Simulation summary

crystal & symmetry & system & method & remark & result \\
\hline
cubic CaCu6O8 & Fm-3m & neutral O monovacancy, 30-site supercell & r2SCAN+D4 & - & density of states within about 0.4 eV of the Fermi level 0.450 states/eV per atom \\
hexagonal Pd3In (0001) & P63/mmc & slab thickness = 15.9 Å & MS-PBEl & doubtful & density of states within about 0.2 eV of the Fermi level 0.841 states/eV per atom \\
monoclinic Cs2Sr2STe2 & C2/m & - & BEEF-vdW & - & formation energy -1.49 eV/atom \\
tetragonal Sr2Fe2OSe2F2 (100) & I4/mmm & slab thickness = 4.0 Å & PET-OMat-S (machine-learned potential) & - & surface energy 0.54 J/m2 \\
orthorhombic In3Al2P4As (010) & Imm2 & slab thickness = 4.1 Å & PBEsol & - & electron affinity 3.73 eV \\
ScNiSi3 & Cmmm & - & SevenNet-0 (machine-learned potential) & - & volume 15.3 Å³/atom \\
hexagonal TiAuAl & P63/mmc & - & MGGAC & - & calculated band gap 0.00 eV \\
monoclinic Mg3Ag2Ga9 & C2/m & Pb atom occupying an Ag lattice site, on 1 of 4 sublattice sites & r2SCAN-L & doubtful: it includes the strain energy of another functional's geometry & substitution energy 1.21 eV \\
monoclinic Ba2Au4SiGeS4Se4 & P2 & - & HSE06 & - & formation energy -0.86 eV/atom \\
trigonal GaBN2 (11-20) & P3m1 & slab thickness = 8.6 Å & r2SCAN & - & ionization potential 5.35 eV \\
monoclinic W4MoS7Se3 & Cm & 2D form, layer number N = 1 & r2SCAN+D3(BJ) & doubtful & ionization potential 5.83 eV \\
orthorhombic Ti2VSi2Ge & Cmmm & - & HSE06 & - & volume 14.3 Å³/atom \\
trigonal InGaSeTe & P3m1 & - & PET-MAD-S 1.6+D3(BJ) (machine-learned potential) & - & lowest optical phonon at the zone centre (negative if imaginary) 42.83 cm⁻¹ \\
tetragonal SrIr2Si2 & P4/nmm & - & PBEsol & - & formation energy -0.83 eV/atom \\
Pb2Ti3O8 & C2/m & (110) surface, 5.3 Å film & HISS & - & ionization potential 6.96 eV \\
tetragonal Sr8Pd5Au & I-4 & neutral interstitial Au, 28 atoms per supercell, pure elements as reference & r2SCAN & doubtful: the cell, or its vacuum, may be too small for this result & formation energy -0.60 eV \\
rhombohedral Ba3Be3AsP2H3 & R3 & - & PBEsol & - & shear modulus (Hill average) 46.66 GPa; Young's modulus (Hill average) 111.9 GPa; highest zone-centre vibration of the computed cell 1470 cm⁻¹; energy of mixing from BaBePH and BaBeAsH in the P3m1 structure 0.014 meV/atom; Poisson's ratio (Hill average) 0.199; longitudinal speed of sound in a polycrystal 5.162 km/s \\
tetragonal La2AgSi2 & P4/mbm & neutral Ag antisite on the Si site, 30-site supercell & r2SCAN & - & mean outward shift of the defect site's first shell of neighbours 0.089 Å; largest shift of a host atom 0.136 Å \\
triclinic In7GaPAs7 & P1 & neutral Ga antisite on the As site (site 4 of 7), 32-site supercell & r2SCAN & - & mean outward shift of the defect site's first shell of neighbours -0.001 Å; largest shift of a host atom 0.062 Å \\
Sc2Pt2Ga & - & slab model of the (100) surface, slab thickness of about 8 Å, surface indexed in the ordered cell & HSE06 & - & calculated band gap 0.00 eV \\
hexagonal La2Ni2GeSi & P-6m2 & Pt atom occupying a Ni lattice site (next to 3 Ge), on 1 of 8 sublattice sites & PBEsol+DMFT & - & largest lasting moment of a d shell in the paramagnet 0.098 μB; largest instantaneous moment of a d shell 1.017 μB \\
Hf2Zr2FeNiAs2 & Pm & - & HSE06 & - & density of states within about 0.4 eV of the Fermi level 0.514 states/eV per atom \\
tetragonal Tl5Te3 & I4/mcm & neutral Tl antisite on the Te site (8-fold site), 32-site supercell & PBEsol & - & density of states within about 0.4 eV of the Fermi level 0.251 states/eV per atom \\
B11 TiAu (100) & - & slab thickness = 5.0 Å & HSE06 & doubtful: it includes the strain energy of another functional's geometry & surface energy 2.06 J/m2 \\
Ag3Cu4 & I4/mmm & Cd substituting for Ag (12-fold site), 1 in 15 & HSEsol & - & density of states within about 0.4 eV of the Fermi level 0.226 states/eV per atom \\
tetragonal Ba4SnP & P4/mmm & neutral P antisite on the Sn site, 24-site supercell & PBEsol & - & density of states within about 0.4 eV of the Fermi level 0.649 states/eV per atom \\
tetragonal Cs2MgBr4 & I4/mmm & - & r2SCAN & - & electron effective mass 0.38 m_e \\
tetragonal Cd2Zn2SeTe3 & P-4m2 & Ga atom occupying a Cd lattice site, on 1 of 8 sublattice sites & HSE06 & - & calculated widest gap near the Fermi level 1.220 eV; calculated gap between filled and empty levels 0.000 eV \\
rhombohedral CaNi2RuO6 & R3 & - & PBEsol & doubtful & density of states within about 0.4 eV of the Fermi level 0.585 states/eV per atom; spin polarisation near the Fermi level 4.63 %; largest spin moment on one atom 1.131 μB \\
rhombohedral MgCd7Te8 & R3m & - & PBEsol & doubtful: it relaxed to a cell whose proportions differ from the given one's by over 8% & calculated widest gap near the Fermi level 0.766 eV; calculated gap between filled and empty levels 0.766 eV \\
LaCo2AsN & Cmcm & - & optPBE-vdW & - & density of states within about 0.4 eV of the Fermi level 0.816 states/eV per atom; spin polarisation near the Fermi level -7.34 %; largest spin moment on one atom 0.599 μB \\
tetragonal Ca3Zn2Ga & P4/mmm & - & r2SCAN & - & volume 24.4 Å³/atom \\